Simulation summary

| formula | symmetry | case | functional | remark | result |
|---|---|---|---|---|---|
| Be2HgS4Zn | Cm | - | DFT-HSE06 | - | calculated largest energy gap near the Fermi level 2.819 eV; calculated energy separation between the highest filled and lowest empty states 2.819 eV |
| CsI3K2 | I4/mmm | - | DFT-r2SCAN | - | cell volume per atom 50.1 Å³ per atom |
| Na2SrThTe4 | P2/m | Cl substituting for Te (next to 3 Na, 1 Sr and 2 Th), 1 in 16 | DFT-PBEsol | doubtful | substitution energy -0.55 eV |
| AlGa2Ta | I4/mmm | - | DFT-PBEsol | - | elastic stiffness constant C13 68.82 GPa; elastic stiffness constant C33 272.2 GPa; elastic stiffness constant C44 90.84 GPa; VRH Poisson's ratio 0.217; polycrystalline longitudinal sound velocity 5.335 km/s; polycrystalline shear wave velocity 3.206 km/s |
| Cl4Hg2K2O3S | P2_1/m | neutral S_{Hg} center (next to 2 Cl), 24-atom simulation cell | DFT-HSE06 | - | calculated largest energy gap near the Fermi level 1.175 eV; calculated energy separation between the highest filled and lowest empty states 1.175 eV; total spin moment per cell 2 μB; largest single-site spin moment (m_max) 0.857 μB |
| Al6Co2Ni3Ru | I4mm | neutral V_{Co} center (14-fold site), 24-atom simulation cell | DFT-HSE06 | - | average DOS within approximately ±0.4 eV of the Fermi level 0.195 states/eV per atom; spin polarisation of the electronic states near the Fermi level 3.86 %; total spin moment per cell 3.966 μB; largest single-site spin moment (m_max) 1.476 μB |
| Cd2SSe3Zn2 | Amm2 | neutral V_{Cd} center, 32-atom simulation cell | r2SCAN+rVV10 | doubtful: the moment doesn't fit the electron count, so bands are partly filled on this k-mesh | total spin moment per cell 0.866 μB; largest single-site spin moment (m_max) 0.209 μB |
| dittmarite-type H2KNiO5P(100) slab | - | d_slab = 8.3 Å | DFT-PBEsol | - | surface energy per unit area 0.48 J m-2 |
| GaNbO4(110) slab | I4_1md | d_slab = 7.0 Å | vdW-DF3-opt2 | - | ionization potential 8.06 eV |
| HgI4SnTl2 | C2/m | neutral Sn_{I} center (4-fold site), 24-atom simulation cell | EV93 | doubtful | total spin moment per cell 0.993 μB; largest single-site spin moment (m_max) 0.251 μB |
| Hf2LaNaO6 | Imm2 | neutral La_{Hf} center, 30-atom supercell, referenced to the pure elements | SevenNet-0 (machine-learned potential) | - | formation enthalpy 3.85 eV |
| Co3Ni2Pt | I4_1/amd | - | PBEsol+DMFT | - | maximum PM-phase persistent d-shell moment 1.126 μB; max. d-shell μ_inst 1.720 μB; quasiparticle mass renormalisation 2.676 |
| Br5PRb2(100) slab | I4mm | d_slab = 7.7 Å | PET-OMat-S (machine-learned potential) | - | surface energy per unit area 0.05 J m-2 |
| ScInAl | P-6m2 | (11-20) surface, 11.6 Å film | DFT-HSE06 | - | E_vac − EF 4.24 eV |
| NTi2Zn MAX phase | - | Bi_{Zn} center, 1 of 8 replaced | PET-MAD-S 1.6 (machine-learned potential) | - | substitution energy -0.04 eV |
| AsGa2In2P3 | P1 | neutral V_{Ga} center (site 4 of 4), 32-atom simulation cell | DFT-PBEsol | doubtful: the moment doesn't fit the electron count, so bands are partly filled on this k-mesh | total spin moment per cell 0.893 μB; largest single-site spin moment (m_max) 0.268 μB |
| GaPRb | C2/m | neutral P_{i} center, 36-atom supercell, referenced to the pure elements | DFT-PBEsol | - | formation enthalpy 1.38 eV |
| Br2Hg | P-3m1 | two-dimensional (2D) nanosheet, 4L | HSE06+D3 | - | mean distance to the closest neighbouring atom 2.826 Å; thickness between the outermost atoms 22.05 Å; average layer-to-layer distance 6.308 Å |
| Br2ClHfK | Cmcm | - | DFT-PBEsol | doubtful: the cell and its end members may not have kept one structure | mixing energy relative to KHfCl3 and KHfBr3 in the P63/mmc structure -2.447 meV/atom |
| Hf4Zr3C7 | R3m | neutral C vacancy (site 5 of 7), 42-atom cell | DFT-PBEsol | - | average DOS within approximately ±0.4 eV of the Fermi level 0.171 states/eV per atom |
| Ag3Pt | - | (11-20)-oriented film, ~8 Å thick ({110} of the parent cubic lattice), outermost Ag replaced by Mg | DFT-PBEsol | - | E_vac − EF 3.61 eV |
| P2SbSe3Y6 | P-1 | As_{P} center, 1 of 6 replaced | DFT-r2SCAN | - | average DOS within approximately ±0.4 eV of the Fermi level 0.316 states/eV per atom |
| NiRhScZn | F-43m | Pd_{Ni} center, 1 of 8 replaced | DFT-r2SCAN | - | average DOS within approximately ±0.4 eV of the Fermi level 0.445 states/eV per atom |
| BMg3N3 | P4/mmm | Li_{Mg} center (4-fold site), 1 of 24 replaced | DFT-HSE06 | - | calculated energy separation between the highest filled and lowest empty states 0.000 eV |
| BiNb5(100) slab | Cmmm | d_slab = 4.6 Å | DFT-r2SCAN | - | mean distance to the closest neighbouring atom 2.745 Å; film thickness (nucleus to nucleus) 3.292 Å; shortest nearest-neighbor distance 2.667 Å |
| Ga2O3 | P63/mmc | neutral O vacancy (4-fold site), 40-atom cell, O-rich | DFT-PBEsol | - | formation enthalpy 4.40 eV |
| Cu3HfZr(001) slab | Cmcm | d_slab = 8.4 Å | DFT-r2SCAN | - | mean distance to the closest neighbouring atom 2.562 Å; film thickness (nucleus to nucleus) 6.348 Å; shortest nearest-neighbor distance 2.375 Å |
| CdMgS2 | Cm | - | SG4 | doubtful: it includes the strain energy of another functional's geometry | E_form -0.94 eV/atom |
| CaGa2Pd4Y | P-6m2 | - | MN12-SX | - | average DOS within approximately ±0.4 eV of the Fermi level 0.371 states/eV per atom |
| BaLaO5Ti2 | P4/mmm | neutral La_{i} center, 36-atom supercell, referenced to the pure elements | r2SCAN+SOC | doubtful: it includes the strain energy of another functional's geometry | formation enthalpy 8.11 eV |
| Hf5ZrCo4 | P4/mmm | - | DFT-PBEsol | - | E_form -0.30 eV/atom |
| BaRuY3 | P6_3/mmc | neutral V_{Ba} center, 30-atom supercell, referenced to the pure elements | DFT-r2SCAN | - | formation enthalpy 1.52 eV |